{"formula": "ordered InP0.75Sb0.25", "sg": "Amm2", "xc": "PET-MAD-S 1.6+D3(BJ) (machine-learned potential)", "bulk elastic modulus [GPa]": 60}
{"formula": "SrAcAlO4", "sg": "I4mm", "xc": "r2SCAN+D4", "remark": "doubtful: it includes the strain energy of another functional's geometry", "E_form [eV per atom]": -3.5}